DFT results

[PBEsol+D3] SrMgSb (I4/mmm) (remark: without LO-TO splitting): top zone-centre optical mode = 229 cm-1
[r²SCAN] corundum-type vanadium sesquioxide, +2.4% [0001] uniaxial strain, lateral dimensions fixed (remark: doubtful: two programs disagree under PBEsol): spin polarization P close to the Fermi level = 100 %
[PBEsol+DMFT] PrMn2SiGe (Cmcm): maximum dynamically screened moment of a d shell in the paramagnetic state = 2.020 Bohr magnetons, maximum instantaneous local moment of a d shell = 2.674 Bohr magnetons
[GGA-PBEsol] ordered Cs0.5Rb0.5NaZrO3 (Amm2): static relative permittivity = 10.1
[rVV10] NbW2S4Te2 (Cm), at 4.5 GPa: minimum optical phonon frequency ω_min at the Γ point (imaginary modes negative) = 79.97 cm-1
[r²SCAN] ordered Ba0.5Sr0.5LuSe3 (Cm): atomic volume = 31.4 Å3/atom
[MACE-MPA-0 (machine-learned potential)] V5RhZn2 (P-4m2): atomic volume = 13.5 Å3/atom
[GGA-PBEsol] Al2CO (aluminum monoxycarbide) (P-4m2): hole eff. mass (directional harmonic avg.) = 0.693 m_0, Hill-averaged shear modulus GH = 92.23 GPa, isotropic Young's modulus in the Voigt–Reuss–Hill (VRH) scheme = 231.1 GPa, elastic tensor component C11 = 326.5 GPa, elastic tensor component C12 = 79.44 GPa
[MACE-MPA-0+D3(BJ) (machine-learned potential)] stannite Cu2HgGeS4 (I-42m), +3.38% shear strain between [001] and [110] (remark: without LO-TO splitting): top zone-centre optical mode = 353 cm-1
[HSE] CuIrS2 (R-3m): atomic volume = 18.5 Å3/atom
[SevenNet-0+D3(BJ) (machine-learned potential)] K2CdGeSe4 (I-4) (remark: without LO-TO splitting): top zone-centre optical mode = 259 cm-1
[MACE-MPA-0 (machine-learned potential)] Ti2CP (P63/mmc): Hill-averaged shear modulus GH = 121.2 GPa, isotropic Young's modulus in the Voigt–Reuss–Hill (VRH) scheme = 301.1 GPa, elastic tensor component C11 = 310.0 GPa, elastic tensor component C12 = 99.71 GPa, elastic tensor component C13 = 148.0 GPa, elastic tensor component C33 = 364.8 GPa
[r²SCAN] Pb2MnTeO6 (Fm-3m) (remark: not the ground state): maximum local spin moment = 4.310 Bohr magnetons
[LDA] A15 V3Pt, +2.4% biaxial strain parallel to (001), zero out-of-plane strain: DOS within ~0.2 eV of EF = 1.475 states/eV per atom, ΔE vs. the undeformed cell = 26.54 meV per atom, mean biaxial stress (tension positive) = 12.74 GPa
[r²SCAN] Ba2CrSbO6 (Fm-3m), (111) plane strained biaxially by +0.75%: minimum optical phonon frequency ω_min at the Γ point (imaginary modes negative) = 128.9 cm-1
[r²SCAN] Cd4Zn3S6Se (R3m): atomic volume = 23.2 Å3/atom